crystal  symmetry  system  method  remark  result
bond scission in adsorbed CH3CH(CH2)NCHCH yielding CH3CH(CH)NCHCH* + H* on the Ni/Si termination of NiSi(010) (Miller indices for b < a < c)  -  -  optB88-vdW//rev-vdW-DF2  the same calculation in rev-vdW-DF2 missed its lab check  activation barrier relative to the adsorbed reactant 1.32 eV
hydroxylated (101) face of α-cristobalite SiO2 with 4.9 OH nm⁻² present as single silanols  -  band of the O-H stretch of hydrogen-bonded OH bonded to Si (one mode per cell) at the reacting site before the step O-MoCl4* + N2H4 → O-MoCl3(NHNH2)* + HCl (earlier: MoCl5 binds at O-H and loses Cl as HCl), A_cell = 1.6 nm²  GGA-PBEsol  such values missed their lab check in r2SCAN+rVV10  harmonic vibrational frequency 3428 cm^-1
Ir  Fm-3m  cleavage fracture on a (111) plane decorated with Ga_Ir substitutional defects, Ga coverage 3.91 atoms nm⁻² or 1 per 4 primitive 1×1 cells, no net cell charge, cleavage through a 2.22 Å interlayer gap  PBEsol on rescaled r²SCAN geometries  the same calculation in r2SCAN missed its lab check  change in relaxed work of separation per Ga atom (bulk-to-surface segregation energy, negative if embrittling) -0.62 eV; change in relaxed work of separation ΔW_sep/W_sep,0 relative to the pure crystal -7.4 %
isolated slab with 8 metal-atom layers built from bulk P21/c Hf0.5Zr0.5O2 in the (110) orientation  -  ordering: alternating Hf/Zr planes, added O (as peroxide): 1 per face per cell, cell area: 38 Å²  one-shot HSE06 on r²SCAN+rVV10 orbitals and geometries  this method missed its lab check; the k-mesh can miss a band edge  depth of the bulk valence band maximum below the higher of the two surface vacuum levels 7.37 eV; IP (bulk VBM, lower-vacuum-level side) 7.28 eV
β-Ga2O3  C2/m  C on O's site next to Mg on Ga's site, charge +2, spin 1/2, on the O site with 3 Ga at a mean 1.91 Å and the Ga site with 6 O at a mean 2.00 Å, about C1 symmetry, nucleus: Ga with 5 O at 1.88 to 2.05 Å, 2.49 Å from the atom with the most spin  HSE  the isotropic part lacks core polarization  principal value of A(⁶⁹Ga) closest to zero -21.9 MHz; ⁶⁹Ga principal hyperfine coupling constant (second largest in magnitude) -40.7 MHz; ⁶⁹Ga principal hyperfine coupling constant (largest in magnitude) -43.2 MHz
Mg3CdTe4  P-43m  Re substituting for Mg (Re_Mg), atomically ordered alloy  DD-RSH-CAM  -  d_min(Re–Te), q = +3 2.55 Å; Δr(Re) from the lattice site, q = +3 0.02 Å; d_min(Re–Te), q = +2 2.61 Å; Δr(Re) from the lattice site, q = +2 0.09 Å; d_min(Re–Te), q = +1 2.69 Å; Δr(Re) from the lattice site, q = +1 0.01 Å
the reaction Rh(hfac)(CO)2* → Rh(CO)2* + hfac* on Rh(111) precovered with 7.6 H per nm²  -  1.57 nm² cell, hfac: hexafluoroacetylacetonate  harmonic transition-state theory on r²SCAN+rVV10//rev-vdW-DF2  the same calculation in rev-vdW-DF2 missed its lab check on clean surfaces' barriers; the barrier may be too high, as the path starts above the reactants' lowest state; the slab's lower magnetic state isn't used; may be too fast, as any rise to the separated fragments isn't counted  log₁₀ of the forward rate constant kf (s⁻¹) at 200 °C 3.5; log₁₀ of the forward rate constant kf (s⁻¹) at 300 °C 5.3; log₁₀ of the forward rate constant kf (s⁻¹) at 400 °C 6.5; log10(reaction probability per collision from the gas) at 300 °C, site blocking by the layer ignored 0.0
ZnSe  -  Pb substituting for Zn (Pb_Zn), N↑ − N↓ equivalent to 1 μB at q = +1 and 0 μB at q = 0  HSE  from an extrapolated curve; such barriers missed their lab check, and real ones can be far lower  classical electron capture barrier at charge +1 from the configuration coordinate diagram 0.93 eV
the reaction Co(iPr-amd)2* → Co(iPr-amd)* + iPr-amd* on Si-terminated CoSi2(111) precovered with 6.1 H per nm²  -  1.49 nm² cell, iPr-amd: N,N'-diisopropylacetamidinate  rev-vdW-DF2  this method missed its lab check on clean surfaces' barriers; the barrier may be far too high, as the path may not begin at the reactant's lowest pose; a lower path may have been missed; any barrier to entering the layer is left out  transition-state energy relative to the gas-phase reactant -1.37 eV
Ge4Se3S  P-1  Rh substituting for Ge (Rh_Ge), ordered alloy, site 2i, nearest neighbors S ×1 and Se ×2, mean distance 2.53 Å, μ set to pure-element values  HSE  a lower state may be missing; a hybrid suits this metal reservoir poorly; not checked against measurements  formation energy for EF in the middle of the band gap -0.03 eV; defect charge state q (EF at midgap) 0.00 e; formation energy (charge 0, Fermi level at VBM) -0.03 eV; formation energy (charge -1, Fermi level at VBM) 0.83 eV
the reaction HCOOH* → COOH* + H* on Ru(10-15) precovered with 1.8 (Cp) per nm²  -  1.69 nm² cell  r²SCAN+rVV10//rev-vdW-DF2  the same calculation in rev-vdW-DF2 missed its lab check on clean surfaces' barriers; no saddle, as the path falls straight to the products  maximum energy along the proposed reaction path, relative to the adsorbed reactant 0.01 eV; maximum energy along the proposed path relative to the separately adsorbed products 0.88 eV
Hf(NMe2)4 adsorbed on bare tetragonal SrTiO3(001), TiO2-ended  -  coverage 0.83 per nm², reacted: split into HfC6H18N3 (on O and Ti) and C2H6N (on Ti), 1 Hf-N bond opened  r²SCAN+rVV10  not checked against measurements; the real surface's reconstruction is left out; other products may be lower  E_ads for reactive adsorption from the gas phase (negative if exothermic) -5.47 eV
HfO2:(Ca,Nb) in the polar Pca2₁ phase, on 6.25% and 12.5% of cation sites respectively  -  σ = 0, single SQS configuration, Hf26Nb4Ca2O64  HSE  not checked against measurements  B_VRH 194 GPa; Hill-averaged shear modulus 103 GPa
bare (10-10)-oriented GaN surface  -  ordered monolayer of the carboxylic acid C12H22O2 (R-COOH → RCOO* + H*, R = undec-10-enyl, H* on a surface anion), packing density 4.06 molecules/nm², 2 per supercell  rev-vdW-DF2  this kind of calculation missed its lab check; such tilts were far too large  average tail tilt angle from the surface normal 44 °
the reaction Ru(tmm)(CO)3(g) + Al(CH3)3(g) → RuAl(s) + 2 CH3CCH(g) + 3 CO(g) + 3/2 H2(g) + CH4(g)  -  tmm: trimethylenemethane  ωB97M(2) with measured sublimation enthalpies and rev-vdW-DF2's formation energy of the solid  the same calculation in ωB97M-V missed its lab check  ΔHr at 298 K 3.57 eV
step SiCl4* → SiCl3* + Cl* on Si-precovered CsCl-type RuSi(110) (Ru/Si termination, 14.4 Si nm⁻²)  -  lateral cell area: 0.97 nm²  harmonic transition-state theory on r²SCAN+rVV10//rev-vdW-DF2  the same calculation in rev-vdW-DF2 missed its lab check on clean surfaces' barriers; DFT didn't follow the whole path  log₁₀ of the forward rate constant kf (s⁻¹) at 200 °C 0.7; log₁₀ of the forward rate constant kf (s⁻¹) at 300 °C 2.7; log₁₀ of the forward rate constant kf (s⁻¹) at 400 °C 4.2; log10 of the reactive uptake coefficient per gas-surface collision at T = 300 °C -9.5